Simulation summary

Crystal & Space group & Case & Theory & Highest principal long-wave refractive index & Energy of the single oscillator that stands for its dispersion [eV] \\
\hline
Al2TeO6 & #136 & - & r²SCAN with the gap of HSE06, with independent particles & 1.89 & 11.7 \\
Al5AsP4 & #36 & - & r²SCAN+rVV10 with the gap of HSE06, with independent particles & 2.76 & 5.5 \\
ZnAl2SiN4 & #31 & gap: G0W0 & r²SCAN with the gap of G₀W₀@r²SCAN, with independent particles & 2.03 & 10.6 \\
BeTe & F-43m & - & r²SCAN with the gap of HSE06, with independent particles & 2.61 & 6.4 \\